crystal & symmetry & case & functional & remark & highest Γ-point phonon frequency [cm-1] \\
\hline
InZnV4N2 & P-6m2, hexagonal & - & PBEsol & without LO-TO splitting & 644 \\
Au2LaB2C & I4/mmm, tetragonal & - & r2SCAN & without LO-TO splitting & 1394 \\
Mo3S3Se2Te & Cm, monoclinic & +0.75% (001) biaxial strain & MACE-MPA-0+D3(BJ) (machine-learned potential) & without LO-TO splitting & 413 \\
Pd2CuSn4 & R-3m & +1.6% biaxial strain in the (10-10) plane, other dimensions held & PBEsol & without LO-TO splitting & 201 \\
CrB-type niobium monoboride & - & +1.5% (010) biaxial strain & PBEsol & without LO-TO splitting & 563 \\
ZnCo2Ga & Fm-3m & - & AM05 & without LO-TO splitting & 270 \\
ZnCaK2STe2 & Cm, monoclinic & - & PET-OMat-S (machine-learned potential) & without LO-TO splitting & 327 \\
V6Pd2CuAu & Amm2 & - & SevenNet-0 (machine-learned potential) & without LO-TO splitting & 333 \\
Ir2RuW & P4/mmm, tetragonal & - & PBEsol & without LO-TO splitting & 201 \\
MgYNS & R-3m, rhombohedral & - & rVV10 & without LO-TO splitting & 472 \\
GaIrRuCa2Si & Pmm2, orthorhombic & strained +2.25% in shear between [010] and [100] & r2SCAN & without LO-TO splitting & 359 \\
Cd2Ge2AsP3 & C2 & - & PET-OMat-S (machine-learned potential) & without LO-TO splitting & 355 \\